Sn$_{3}$PbSi$_{2}$ (space group Imm2), +3.6% biaxial strain in the (100) plane by r2SCAN => volume 32.2 Å³/atom